First-principles data

* YSc2Al2N5 in R3m: GGA-PBE (remark: doubtful: the gap is so narrow that the bands may be inverted) direction-averaged hole mass mh (harmonic mean) 0.414 m_0
* NaHNb2O6 in R3: GGA-PBEsol direction-averaged hole mass mh (harmonic mean) 2.192 m_0
* GeSi7 in Cm, (001) in-plane biaxial strain of +1.2%: GGA-PBEsol (remark: doubtful: the gap is so narrow that the bands may be inverted) direction-averaged hole mass mh (harmonic mean) 0.200 m_0
* WTe2, sheet, -0.75% biaxial strain in its plane: PBE+SOC direction-averaged hole mass mh (harmonic mean) 0.310 m_0, strain energy 1.388 meV atom⁻¹, average in-plane stress (tensile positive) -0.785 N/m
* CdInAlO4 in Imma, under biaxial strain of +2.4% in the (001) plane, other dimensions fixed: GGA-PBE direction-averaged hole mass mh (harmonic mean) 1.728 m_0, mean in-plane normal stress in the tension-positive convention 6.426 GPa
* WMoSe4 in P-6m2, (0001) in-plane biaxial strain of -1%: GFN1-xTB (tight binding) (remark: doubtful: it relaxed to a cell whose proportions differ from the given one's by over 8%) direction-averaged hole mass mh (harmonic mean) 0.736 m_0, strain energy 2.139 meV atom⁻¹, mean in-plane normal stress in the tension-positive convention -1.814 GPa
* LaLuAl2O6 in R32, under biaxial strain of +2.4% in the (0001) plane, other dimensions fixed: GGA-PBE direction-averaged hole mass mh (harmonic mean) 0.929 m_0, strain energy 17.21 meV atom⁻¹, mean in-plane normal stress in the tension-positive convention 10.60 GPa
* SiO2 in P6_222, (10-10) in-plane biaxial strain of -0.75%: SCAN (remark: doubtful) direction-averaged hole mass mh (harmonic mean) 2.434 m_0
* Ga4TeSe3 in P3m1: PBE+D3 direction-averaged hole mass mh (harmonic mean) 0.179 m_0
* Mg3Cd2Zn3O8 in P3m1, under uniaxial strain of +1.5% in the [1-100] direction: GGA-PBE direction-averaged hole mass mh (harmonic mean) 0.743 m_0, strain energy 0.903 meV atom⁻¹, applied uniaxial stress (σ > 0 for tension) 1.538 GPa
* Ga4PAs3 in R3m: GGA-PBE direction-averaged hole mass mh (harmonic mean) 0.073 m_0
* Ga2Al2AsSb3 in R3m: GGA-PBEsol (remark: doubtful: the gap is so narrow that the bands may be inverted) direction-averaged hole mass mh (harmonic mean) 0.090 m_0
* cubic perovskite KPbBr3 in Pm-3m: r²SCAN direction-averaged hole mass mh (harmonic mean) 0.172 m_0, GH 7.99 GPa, Hill Young's modulus EH 21.25 GPa, C11 50.42 GPa, C12 6.10 GPa
* brookite TiO2: vdW-DF-C09 direction-averaged hole mass mh (harmonic mean) 1.479 m_0 [lab value: TiO2 (anatase, I41/amd): hole mass 0.8 m_e (298 K)]
* tetragonal LaOCl in P4/nmm, +4.5% biaxial strain in the (100) plane: PBEsol+D3(BJ) (remark: doubtful) direction-averaged hole mass mh (harmonic mean) 1.024 m_0
* CdZn4Se5 in I-4m2: GGA-PBEsol direction-averaged hole mass mh (harmonic mean) 0.199 m_0
* Sn2PtS5Se in P3m1, under uniaxial strain of -0.5% in the [0001] direction: DFT-LDA (remark: doubtful) direction-averaged hole mass mh (harmonic mean) 0.961 m_0
* SnGeSi2O8 in P1, (001) in-plane biaxial strain of -2.4%: GGA-PBEsol (remark: doubtful) direction-averaged hole mass mh (harmonic mean) 3.066 m_0
* BaSrZr2O6 in R3m: GGA-PBEsol (remark: doubtful) direction-averaged hole mass mh (harmonic mean) 1.288 m_0
* NaLi3H4 in Pmmm: mBJ (remark: doubtful) direction-averaged hole mass mh (harmonic mean) 1.134 m_0
* NaBiTi2O6 in P4mm: PW91 (remark: doubtful) direction-averaged hole mass mh (harmonic mean) 1.544 m_0
* Al3PAs2 in Cm: mBJ direction-averaged hole mass mh (harmonic mean) 0.343 m_0
* Ge2STe in Cm, under uniaxial strain of -2.4% in the [100] direction: GGA-PBEsol (remark: doubtful: the gap is so narrow that the bands may be inverted) direction-averaged hole mass mh (harmonic mean) 0.050 m_0
* CO2 in C2/c: GLLB-SC direction-averaged hole mass mh (harmonic mean) 2.044 m_0
* BaSrHfSnO6 in Pmmm: PBEsol+U (remark: doubtful) direction-averaged hole mass mh (harmonic mean) 1.155 m_0
* Zn2SnSiO6 in P21/c: GGA-PBEsol (remark: doubtful) direction-averaged hole mass mh (harmonic mean) 2.122 m_0
* Sc3InN4 in C2/m, (001) in-plane biaxial strain of +1.5%: r²SCAN direction-averaged hole mass mh (harmonic mean) 0.607 m_0
* CdGa2O4 in R3m, +3% shear strain between [1-100] and [0001]: GGA-PBEsol (remark: doubtful) direction-averaged hole mass mh (harmonic mean) 2.148 m_0
* Ta2S5 in Pbam: DFT-LDA (remark: doubtful) direction-averaged hole mass mh (harmonic mean) 0.440 m_0
* Rb2ScAgCl6 in P4/mmm: GGA-PBE direction-averaged hole mass mh (harmonic mean) 0.804 m_0
* Y2ScInN4 in R3m, under an applied pressure of 4 GPa: GGA-PBEsol direction-averaged hole mass mh (harmonic mean) 0.419 m_0
* LuScSi2O7 in C2, under an applied pressure of 8 GPa: PW91 (remark: doubtful) direction-averaged hole mass mh (harmonic mean) 2.507 m_0